Calculated properties

- Mn$_{3}$Co$_{6}$Ga$_{2}$Sb in P-3m1: DFT-PBE total magnetic moment per atom 1.18 μB per atom
- LaAgTa$_{2}$O$_{7}$ in I-4m2, +2% uniaxial strain along [110]: PET-MAD-S 1.6 (machine-learned potential) elastic strain energy 2.778 meV atom⁻¹, uniaxial stress (tension positive) 3.080 GPa